Computed values

ωB97M-V//r2SCAN+rVV10 gives the reaction acetone → C3H5O* + H* (as an enolate) on amorphous Al₂O₃ with 7.2 OH per 100 Å² of surface (slab cell with a surface area of 1.11 nm²) (remark: r2SCAN+rVV10 missed its lab check on barriers; a lower path may exist; one patch of a glass that a learned potential made; other bonds change too; the slab has a lower form) a ΔE‡ relative to the separated reactants of 0.13 eV.
rev-vdW-DF2//r2SCAN+rVV10 predicts that the reaction Hf(MeCp)2Me(OMe) → Hf(MeCp)2(OMe)* + Me* (Hf(MeCp)2Me(OMe) = methoxo(methyl)bis(methylcyclopentadienyl)hafnium) at a full inhibitor layer of trimethoxy(propyl)silane (bound by Si(nPr)(OMe)3 → SiC6H15O3* + ½ H2; 1.9 per nm²) on bare ruthenium(0001) (slab cell with a surface area of 1.57 nm²) (remark: not checked against measurements; an unconfirmed saddle) has a ΔE‡ relative to the separated reactants of 1.59 eV, an activation energy E_a referenced to the adsorbed state of 2.26 eV and a change in transition-state energy on inhibition, inhibited minus uninhibited, most favourable site on each surface of 2.79 eV.
PBE0-D3(BJ) on r2SCAN+rVV10 geometries predicts that the reaction Si-N + H2 → Si-H + H-N of one molecule with one Si-N bond in non-crystalline Si₃N₄ (one bond selected for low TS and product energies, r = 1.66 Å, CN(attacked Si) = 4 N, CN(leaving N) = 2 Si, angle at the leaving atom 113°) (remark: barely checked against measurements; a learned potential made the glass; probably about 0.2 eV too low, to judge by coupled cluster on molecules; the attacked bond doesn't fully break) has a reaction barrier measured from the free molecule and the empty glass of 1.61 eV and a reaction barrier measured from the molecule's most stable state beside the bond of 0.21 eV.
ωB97M-V//r2SCAN+rVV10 gives the reaction [C4H9O3P]H* + Hf(MeCp)2Me(OMe) → [C4H9O3P]Hf(MeCp)2(OMe)* + CH4 (Hf(MeCp)2Me(OMe) = methoxo(methyl)bis(methylcyclopentadienyl)hafnium) at a full inhibitor layer of butylphosphonic acid (bound by BuPO3H2 + OH* → PC4H10O3* + H2O; 3.4 per nm²) on amorphous SiO2 with 4.1 OH per nm² (1.45 nm² cell) (remark: not checked against measurements; one patch of a glass that a learned potential made; the slab has a lower form; the top may be a constrained point on the way into the layer) a ΔE‡ relative to the separated reactants of 0.21 eV.
r2SCAN+rVV10 gives the reaction Ru(C6H6)(chd) → Ru(chd)* + C6H6* (Ru(C6H6)(chd) = (benzene)(1,3-cyclohexadiene)ruthenium) at a full inhibitor layer of acetylacetone (enol) (bound by Hacac → C5H7O2* + ½ H2; 3.4 per nm²) on bare TiN(100) slab (slab cell with a surface area of 1.78 nm²) (remark: not checked against measurements; a structure isn't fully relaxed; a surface atom is drawn up, over an unknown barrier; from a constrained structure, not a true saddle; its electronic state is in doubt) a ΔE‡ relative to the separated reactants of 5.27 eV, an activation energy E_a referenced to the adsorbed state of 5.89 eV and a change in transition-state energy on inhibition, inhibited minus uninhibited, most favourable site on each surface of 6.23 eV.
ωB97M-V//r2SCAN+rVV10 gives the reaction HfCl4 → HfCl3* + Cl* at a full inhibitor layer of (dimethylamino)trimethylsilane (bound by SiMe3(NMe2) + H* → SiC3H9* + C2H7N; 3.4 per nm²) on amorphous InGaZnO4 with 6.9 OH per nm² (1.16 nm² cell) (remark: not checked against measurements; from a constrained structure, not a true saddle; one patch of a glass that a learned potential made; the slab has a lower form) a ΔE‡ relative to the separated reactants of 0.68 eV, an activation energy E_a referenced to the adsorbed state of 1.11 eV and a change in transition-state energy on inhibition, inhibited minus uninhibited, most favourable site on each surface of 2.62 eV.
r2SCAN+rVV10 gives the reaction Hf-O + H2 → Hf-H + H-O of one molecule with one Hf-O bond in amorphous HfO2 (at one 1.92 Å bond picked for a low transition state, with the attacked Hf bonded to 7 O, and the leaving O to 2 Hf at an angle of 113° to the bond) (remark: barely checked against measurements; a learned potential made the glass; other bonds change too; probably about 0.2 eV too low, to judge by coupled cluster on molecules; the search is unsure in glasses with a metal; the attacked bond doesn't fully break; a higher saddle may lie on the way) a reaction barrier measured from the free molecule and the empty glass of 0.60 eV and a reaction barrier measured from the molecule's most stable state beside the bond of 0.65 eV.
r2SCAN+rVV10 gives the reaction Al-N + H2O → Al-OH + H-N of one molecule with one Al-N bond in non-crystalline Al₃O₃N (at one 1.87 Å Al–N bond selected for a low transition-state energy, attacked Al coordinated by 2 O and 2 N, leaving N by 4 Al at 82°, 110° and 156° to that bond) (remark: barely checked against measurements; a learned potential made the glass; probably about 0.2 eV too low, to judge by coupled cluster on molecules; the search is unsure in glasses with a metal) a reaction barrier measured from the free molecule and the empty glass of 0.28 eV.